Simulation summary

According to ωB97M-V//r2SCAN+rVV10, CH3 adsorbed on Si(100)-(2×1), with one H on each dimer atom (coverage 0.85 per nm², reacted: CH4 (with H from the surface, unbound)) (remark: not checked against measurements; other products may be lower) has a reactive adsorption energy relative to the gas-phase molecule (negative = exothermic) of -1.32 eV.
According to HSE06, a Si vacancy near the interface of SiO2 on 4H-SiC(11-20) (3.8 Å into the 4H-SiC from interface 2, at a site bonded to 4 C) (remark: one site in one model; this method missed its lab check) has a U_eff = E(q+1) + E(q−1) − 2E(q) at q = -2 of 0.52 eV and a U_eff = E(q+1) + E(q−1) − 2E(q) at q = -3 of 0.55 eV.
At the r2SCAN level, P63mc GaN containing 1.2×10²¹ cm⁻³ of O_N substitutional defects (2.78% of N sites) (periodic charge-neutral doping, pristine r2SCAN lattice constants) (remark: the same calculation in HSE06 missed its lab check) shows a change in optical m* on switching on spin-orbit coupling for the pristine host in the rigid-band approximation (RBA) at the same n-type carrier density of 0.0 %.
At the RPBE ΔSCF on r2SCAN+rVV10 geometries level, a surface Ti atom (bonded to 3 O and 3 N; 1.1 Å below the surface's top heavy atom; one of 12 alike) of TiN(111), with a full layer of O in the places of the next N, and H on one O in three (remark: its lab check passed, but had no case like this; an idealized termination; its calibration, in a metal, may not carry over) shows a Ti 2p3/2 core-level binding energy (CLBE, Fermi-level reference, aligned to one measured peak) of 455.03 eV.
At the ωB97X-D3(BJ) level, the exit-channel complex of the protolysis Co(CH₂CHCH₂)(CO)₃(g) + CH₃OH(g) → Co(CH₃O)(CO)₃(g) + CH₃CHCH₂(g) (multiplicity: singlet) shows a r_H–C (bond formed during the reaction) of 1.10 Å and a H-C MBO (bond formed on reaction) of 0.96.
At the LAK on r2SCAN geometries level, an O atom (bonded to 3 In and 1 Ga; 3.41 Å from the defect) at an O vacancy holding two H (charge +2; as one H on metal and a hydroxyl; the missing O was bonded to 1 In, 1 Ga and 1 Zn; nearest metals Zn at 1.9 Å, In at 2.1 Å, Ga at 2.7 Å, Zn at 3.4 Å and Zn at 3.4 Å) in amorphous InGaZnO4 of low density (5.53 g/cm³) (remark: such values missed their lab check; a learned potential made the glass) shows a ¹⁷O quadrupole coupling constant (C_Q) of 1.79 MHz.
According to ωB97M-V//ωB97X-D3(BJ), gaseous TiCl3(OEt) (name: trichloro(ethoxo)titanium) has a Ti 3d character of the excess-electron orbital in the relaxed anion of 74 %, a Cl 3p character of the excess-electron orbital in the relaxed anion of 15 %, a fraction of the relaxed anion's excess-electron orbital outside the occupied free-atom shells of 9 % and a r_rms of the extra electron's orbital in the relaxed anion of 1.3 Å.
At the B2GP-PLYP-D3(BJ)//ωB97X-D3(BJ) level, the gas-phase dissociative electron attachment e⁻ + As(SiH3) → As⁻ + SiH3 (remark: not checked against measurements) shows a reaction threshold energy from thermochemistry at 0 K of 1.69 eV.
At the PBEsol + Landauer transport level, Cu segregated to the (213̄1) twin boundary in hexagonal close-packed Ru (replacing Ru, 3.21 solute atoms per nm²) (remark: the same calculation in r2SCAN missed its lab check on pure metals' clean boundaries; may not be converged) shows an increase in resistance-area product over the clean boundary of 0.064 fΩ m², a specific resistance of 0.831 fΩ m², a mean probability of electron backscattering at the interface of 55.6 % and an area-normalized Landauer conductance of 0.6689 ×10¹⁵ S/m².
According to ωB97M-V//ωB97X-D3(BJ), the gas-phase dissociative electron attachment e⁻ + MoO2(OMe) → MoO(OMe) + O⁻ (remark: not checked against measurements) has a reaction threshold energy from thermochemistry at 0 K of 4.70 eV.
According to rev-vdW-DF2, a monolayer of SnS₂ atop a polar Ga₂S₃ monolayer isostructural with α-In₂Se₃ (cells: 1×1 on 1×1, strained to fit: polar layer, polar-layer dipole: away from SnS₂, contact side: sixfold (CN = 6)) (remark: not checked against measurements) has a valence band discontinuity (E_v of SnS₂ minus E_v of the polar layer) of 0.150 eV, an energy of the highest SnS₂ valence state with respect to the vacuum underneath the polar layer of -5.569 eV, a CBO (SnS₂ CBM minus polar-layer CBM) of 0.105 eV and a conduction band edge E_c of SnS₂ with respect to the vacuum level beneath the polar layer of -4.066 eV.
According to PBEsol + Landauer transport, the Ti-terminated rock-salt TiN(111) / bcc W(110) junction (listed from the bottom up, matched at 9:10 surface cells, strained by up to 0.9%, close-packed rows parallel) (remark: the same calculation in r2SCAN missed its lab check on sharp joins of pure metals; an idealized interface) has a specific resistance of 1.69 fΩ m², an avg. electron reflectance as seen from the bottom TiN side of 71.2 %, an average reflection probability R for electrons incident from the upper W side of 57.4 % and an area-normalized Landauer conductance of 0.3815 ×10¹⁵ S/m².
According to RPBE, P at the Cu(111)/TaN(0001) coincidence interface with Ta-terminated WC-type TaN (1 solute per 0.66 nm², 4:3 surface unit cell match, twist angle 30°, TaN strain -0.6% and -0.6%) (remark: the same calculation in r2SCAN missed its lab check; an idealized interface, with no sites tried inside the TaN; the conductor would break within itself first) has a Rice-Wang ΔW_sep per solute, solute retained on the cleaved TaN surface (< 0 embrittling) of -1.93 eV.
According to HSE06 (partly with r2SCAN force constants) + T-matrix and Boltzmann transport, Cr on Ge's site in diamond-cubic Ge [Fd-3m] (charge -1, 3 unpaired electrons, no free-carrier scattering, 1e20 defects/cm³) (remark: the same calculation in r2SCAN missed its lab check on dopants that give free carriers; leaves out scattering by the defect's spin or reorientation; from a small supercell, whose images affect the defect strongly) has a suppression of the phonon thermal conductivity at room temperature of 69 % and an additional thermal resistivity at room temperature of 33 m K/kW.
According to rev-vdW-DF2, CH₃CHCH₂(ads) on β-Mo₂N(001) (Mo/N-term.) has a change in zero-point energy upon adsorption of -0.06 eV, a sum of net atomic Bader charges over the adsorbate of -0.72 e, an adsorbate-induced work function change, one adsorbate per 1.08 nm² of -0.49 eV and a highest adsorbate normal-mode frequency (harmonic approximation) of 3032 cm-1.
According to r2SCAN+rVV10, the band of the bend of NH bonded to Al and Si (the higher in wavenumber of 2 such; one mode per cell) at the reacting site after the step N-H* + SiMe3(NMe2) → N-SiMe3* + HNMe2 on (101̄0) surface of AlN with one NH₂ group bonded to each outermost aluminum and one hydrogen atom to each outermost nitrogen (A_cell = 0.9 nm²) (remark: not checked against measurements; the product may have lower forms) has an out-of-plane IR intensity per cell of 48 km/mol.